## CH3CH(CH3)OH adsorbed on CH2CHCH2-precovered Ru(0001) with 2.9 CH2CHCH2 per nm², in-plane cell area 1.02 nm²
optB88-vdW//rev-vdW-DF2 results
remark: the same calculation in rev-vdW-DF2 missed its lab check on clean surfaces; it binds differently on the clean surface
change in adsorption energy relative to the clean surface (positive = weaker binding): 0.18 eV

## SiH3Cl on Me-amd-precovered Ni/Si-terminated NiSi(111) (1.9 Me-amd/nm²), 1.54 nm² cell, Me-amd: N,N'-dimethylacetamidinate
rev-vdW-DF2 results
remark: this method missed its lab check on clean surfaces; an adsorbed state may be short-lived; the search may have missed a lower arrangement of the layer; the clean surface's cell may differ in width
change in adsorption energy relative to the clean surface (positive = weaker binding): -0.14 eV

## COOH adsorbed on the (211) face of iridium with an existing adlayer of 1.6 EtCp/nm², in-plane cell area 1.82 nm²
r2SCAN+rVV10//rev-vdW-DF2 results
remark: the same calculation in rev-vdW-DF2 missed its lab check on clean surfaces; the clean surface's cell may differ in width
change in adsorption energy relative to the clean surface (positive = weaker binding): 0.01 eV

## SiH3CH3 adsorbed on Si-terminated Mo3Si(110) precovered with 8.9 Cl per nm², 1.35 nm² cell
optB88-vdW//rev-vdW-DF2 results
remark: the same calculation in rev-vdW-DF2 missed its lab check on clean surfaces; it binds differently on the clean surface
change in adsorption energy relative to the clean surface (positive = weaker binding): 1.04 eV